DFT results

r2SCAN with HSE06 band edges predicts that Nb on Zr's site in HfZr3O8 [I-42m] (site 4d at 0 0.5 0.25) has a free-to-bound emission linewidth at 300 K (hole capture in charge state 0) of 0.64 eV.

r2SCAN gives the (010) face of Ba2RuOF6 [#9] (outermost layer F, subsurface F and Ba, from the bulk band edges) an E_vac − E_VBM of 5.5 eV.

r2SCAN with HSE06 band edges gives interstitial oxygen in polar orthorhombic hafnium dioxide [#29] an unpaired-electron count n_unp at a net charge of +2 of 0.00, an unpaired-electron count n_unp at a net charge of +1 of 1, an unpaired-electron count n_unp at a net charge of 0 of 0.00 and an unpaired-electron count n_unp at a net charge of -2 of 0.00.

PBE0 predicts that the yttrium–fluorine complex (Y_{Ca}–F_{i}) in cubic calcium difluoride (remark: the host may rearrange around Y_Ca–F_i(-1); the host may rearrange around Y_Ca–F_i(-2)) has a (1-/2-) double acceptor level above the valence band of 9.67 eV.

r2SCAN with HSE06 band edges gives a carbon-on-nitrogen substitution in BaHfN2 [#129] (at (0.75, 0.25, 0) on Wyckoff site 2a, growth optimized to form this defect) (remark: further charges may be stable) a formation energy for E_F in the middle of the band gap of 1.53 eV.

r2SCAN with HSE06 band edges gives a nitrogen-on-sulfur substitution in kesterite Ag2ZnGeS4 an E_ZPL (electron capture, initial charge 0) of 1.40 eV, a d_FC (electron capture, initial charge state 0) of 0.18 eV, an average phonon energy ⟨ħω⟩ for electron trapping at a defect of charge 0 of 42 meV, a lower-bound estimate of the Huang–Rhys parameter S for electron trapping in charge state 0 of 4.4, a classical nonradiative multiphonon (NMP) barrier for electron capture in charge state 0 of 2.04 eV and a vertical emission energy for radiative electron capture by the 0 state of 1.22 eV.

r2SCAN with HSE06 band edges gives iron at an interstitial site in alpha-aluminium oxide (remark: further charges may be stable) an E_ZPL (electron capture, initial charge +3) of 6.01 eV, a d_FC (electron capture, initial charge state +3) of 1.10 eV, an average phonon energy ⟨ħω⟩ for electron trapping at a defect of charge +3 of 91 meV, a lower-bound estimate of the Huang–Rhys parameter S for electron trapping in charge state +3 of 12.0, a classical nonradiative multiphonon (NMP) barrier for electron capture in charge state +3 of 5.50 eV and a vertical emission energy for radiative electron capture by the +3 state of 4.91 eV.

r2SCAN with HSE06 band edges gives a fluorine-on-oxygen substitution in barium indium tantalate [#225] (in the growth regime where the defect forms most readily) (remark: further charges may be stable) a defect formation energy at the valence band maximum (q = +1) of -2.51 eV and a defect formation energy at the valence band maximum (q = 0) of 2.31 eV.

r2SCAN predicts that the (010) face of HgZn3S4 [#31] (outermost layer Zn2S2, subsurface S) has an energy of filled surface states above the top of the valence band of 0.12 eV and a mean in-plane tensile surface stress of 0.0 N/m.

r2SCAN gives a dilute Si solute in Ta3Ge [I-4] (remark: it replaces Ge) a solution energy at the solubility limit of 0.09 eV and a volume change ΔV of -1.9 Å³ per solute atom.

r2SCAN+rVV10 predicts that the (110) face of Rb4P21I [#63] (outermost layer a half layer of P, subsurface I) has a mean in-plane tensile surface stress of 0.1 N/m.

r2SCAN gives the (110) surface of diamond-cubic Ge [Fd-3m] (ending in Ge over Ge) an E_surf of 1.2 J m⁻². In experiments on Ge (Fd-3m), the surface energy is 1.06 J/m² ({111} implied).

r2SCAN with HSE06 band edges gives B vacancy in cubic BAs [F-43m] (in the growth that favours it most) (remark: further charges may be stable) a defect formation energy at the valence band maximum (q = 0) of 2.56 eV, a defect formation energy at the valence band maximum (q = -1) of 3.33 eV, a defect formation energy at the valence band maximum (q = -2) of 4.57 eV and a defect formation energy at the valence band maximum (q = -3) of 6.44 eV.

r2SCAN predicts that rock-salt CaO [Fm-3m] has a formation energy relative to the convex hull of 0.0 meV atom⁻¹, a cohesive energy E_c of 5.68 eV/atom and a mass density of 3.38 g cm⁻³. As measured, it has a cohesive energy of 5.5045 eV per atom (cubic, 0 K) and a density of 3.3 g/cm³ (lime, cubic).

HSE06 predicts that S on B's site in CaB4S7 [Pmn21] (site 4b at 0.12 0.67 0.37) (remark: further charges may be stable) has a (1-/3-) transition level above the valence band of 2.99 eV and a (1-/3-) transition level below the conduction band of 0.79 eV.

r2SCAN predicts that a single aluminum impurity atom in hexagonal divanadium nitride (remark: it replaces V; with a chemical potential of -0.57 eV for the replaced atom) has a solution energy referenced to the solute's elemental chemical potential of 0.69 eV.

r2SCAN gives the (0001) face of SrPtAs [#194] (outermost layer a half layer of Sr, subsurface PtAs) a work function Φ of 1.5 eV.

HSE06 gives the nitrogen–vacancy complex (N_{O}–V_{O}) in cubic scandium(III) oxide [#206] a (4+/2+) transition level above the valence band of 1.46 eV, a (4+/2+) transition level below the conduction band of 4.24 eV, a (2+/1+) double donor level above the valence band of 1.64 eV, a (2+/1+) double donor level below the conduction band of 4.06 eV, a (1+/0) donor level above the valence band of 3.87 eV and a (1+/0) donor level below the conduction band of 1.82 eV.

r2SCAN+rVV10 with HSE06 band edges predicts that a tin-on-bismuth substitution in BaBi2O4 [#12] (4i site at (0.43, 0, 0.74)) has a ZPL (h⁺ capture at q = -1) of 1.87 eV, a lattice relaxation energy for hole capture by the -1 charge state of 0.76 eV, a mean phonon energy ħω for hole capture at q = -1 of 39 meV, a lower-bound estimate of the Huang–Rhys parameter S for hole trapping in charge state -1 of 19.4, a classical hole capture barrier (q = -1) of 0.40 eV and a photoluminescence peak energy for radiative recombination of a valence-band hole with the defect in charge state -1 of 1.11 eV.

r2SCAN predicts that a random solid solution of (InxLu1−x)2O3 (x = 0.375) [#206] has a heat of formation of -3.1 eV/atom.

r2SCAN predicts that the (001) face of Y6C3S2 [#12] (outermost layer a half layer of S, subsurface 3 Y) has a S surface-atom displacement along the outward normal, referenced to the slab center of -0.14 angstrom.

DD-RSH-CAM gives a lanthanum-on-strontium substitution in SrCuInS3 [#11] (remark: further charges may be stable) a (1+/1-) transition level above the valence band of 2.14 eV and a (1+/1-) transition level below the conduction band of 0.18 eV.

HSE06 predicts that the (100) face of Cs2Ca3(SO4)4 [#14] (outermost layer O, subsurface SO2, from the bulk band edges) has an EA of 1.3 eV.

r2SCAN gives the (101) face of Ta2W [#139] (outermost layer Ta, subsurface W) a mean in-plane tensile surface stress of 3.3 N/m.